First-principles data

* dissociative electron capture by gaseous SeO<sub>2</sub>F<sub>2</sub> to give SeOF<sub>2</sub> + O⁻: B2GP-PLYP-D3(BJ)//ωB97X-D3(BJ) (remark: not checked against measurements) thermochemical threshold E<sub>th</sub>(0 K) 0.67 eV
* NiSi (space group Pnma, #62), freestanding 1.11 nm (001) film, 16 atomic layers, both faces Si-terminated and cut 0.59 Å above the next Ni layer, 300 K, current along [010]: RPBE on rescaled r²SCAN geometries (remark: not checked against measurements) width-normalized ballistic conductance at ΔE<sub>F</sub> = -0.2 eV 7.75 G₀/nm, width-normalized ballistic conductance at ΔE<sub>F</sub> = -0.1 eV 7.53 G₀/nm, width-normalized ballistic conductance at ΔE<sub>F</sub> = +0.1 eV 7.74 G₀/nm, width-normalized ballistic conductance at ΔE<sub>F</sub> = +0.2 eV 8.73 G₀/nm
* reaction MoI4* + SiH3* → MoI3* + SiH3I* on Si-terminated hexagonal MoSi2(10-11): harmonic transition-state theory on RPBE//rev-vdW-DF2 (remark: the surface itself rearranges; close to its periodic image, so may depend on the cell's size; only an estimate, as no saddle converged; further bonds break past the saddle) log₁₀(k<sub>1</sub>/s⁻¹), forward step, per site with θ = 1 for each adsorbed reactant, T = 200 °C -1.9, log₁₀(k<sub>1</sub>/s⁻¹), forward step, per site with θ = 1 for each adsorbed reactant, T = 300 °C 0.6, log₁₀(k<sub>1</sub>/s⁻¹), forward step, per site with θ = 1 for each adsorbed reactant, T = 400 °C 2.4, base-10 logarithm of the per-site reverse rate constant in s⁻¹ at 300 °C and unit coverages 1.4
* gaseous W(OH)2, name: dihydroxotungsten: ωB97M-V//ωB97X-D3(BJ) weight of W-centered 6s orbitals in the relaxed anion's excess-electron orbital 67 %, weight of W-centered 5d orbitals in the relaxed anion's excess-electron orbital 24 %, fraction of the excess-electron orbital not spanned by the occupied free-atom shells at the anion equilibrium geometry 6 %, r<sub>rms</sub> of the extra electron's orbital in the relaxed anion 2.2 angstrom
* NbInS<sub>2</sub> (space group P-6m2, #187), r2SCAN structure: HSE06 + Boltzmann transport with a constant mean free path (remark: not checked against measurements) Δρ<sub>⊥</sub>/ρ<sub>0</sub> (orbital, averaged over three axes, Bλ = 100 T·nm) 1.4 %, Δρ<sub>⊥</sub>/ρ<sub>0</sub> (orbital, averaged over three axes, Bλ = 1000 T·nm) 39 %, ordinary (orbital) longitudinal magnetoresistance averaged over three axes at a field–mean-free-path product of 100 T nm 0.41 %, ordinary (orbital) longitudinal magnetoresistance averaged over three axes at a field–mean-free-path product of 1000 T nm 8.0 %
* bcc Mo Σ11[1-10](113) symmetric tilt GB: PBEsol (remark: not checked against measurements) work of separation 4.90 J/m2
* neutral Cl atom interacting with a neutral W atom in vacuum, lowest electronic state found, relative to the separate atoms: scalar-relativistic ωB97M-V (remark: not checked against measurements) interatomic potential at 0.3 Å 7338.0 eV, interatomic potential at 0.35 Å 4904.5 eV, interatomic potential at 0.4 Å 3393.0 eV, interatomic potential at 0.45 Å 2388.6 eV, interatomic potential at 0.5 Å 1711.8 eV, interatomic potential at 0.6 Å 939.6 eV
* Mo_3 on TiN(111) whose next N layer is fully replaced by O, unreacted with the surface: PBEsol (remark: the same calculation in r2SCAN+rVV10 missed its lab check; an idealized termination) energy of the heaped or upright form less the flat-lying form -0.01 eV
* amorphous Ga-Zn mixed oxide with a molar Ga-to-Zn ratio of 2:1, H atom (neighbours Zn at 1.75 Å (which has 3 O), Ga at 1.88 Å (4 O); nearest O at 2.55 and 2.59 Å; H at 1.77 Å) with the most spin in its sphere at an O vacancy holding two H (charge +1; as two H on metals; the missing O was bonded to 2 Ga and 1 Zn; nearest metals Zn at 1.8 Å, Ga at 1.9 Å, Ga at 2.2 Å, Ga at 3.0 Å and Ga at 3.3 Å): r2SCAN (remark: a learned potential made the glass; the structure isn't a minimum in HSE06; this form is never the stable one in HSE06) s-projected atomic spin population (PAW sphere) 0.177 electrons
* monoclinic HfO<sub>2</sub> (space group P2<sub>1</sub>/c, #14), point defect Ni<sub>Hf</sub>, charge -1, spin 1/2, about C1 symmetry, nucleus: Hf with 7 O at 2.04 to 2.25 Å, 3.78 Å from the atom with the most spin: DD-PBE0 on HSE06 geometries (remark: the ground state is unsure) spin density integrated over the atom's Voronoi cell -0.001 electrons
* OsO<sub>3</sub>F → OsO<sub>2</sub>F + O (gas phase): B2GP-PLYP-D3(BJ)//ωB97X-D3(BJ) (remark: not checked against measurements) dissociation energy at 0 K 3.82 eV
* wurtzite GaN:Hf with 18.8% cation-site substitution and 6.25% of cation sites vacant for charge compensation, stress-free, one quasi-random Ga36Hf9N48 cell, uniform polarization reversal through the layered hexagonal structure: PBEsol (remark: not checked against measurements) ferroelectric switching barrier 220.5 meV per formula unit, relative energy of the reversed state (initial state = 0, dopants not redistributed) -3.5 meV per formula unit, c-axis spontaneous polarization, half the polarization change on switching 109.6 μC/cm²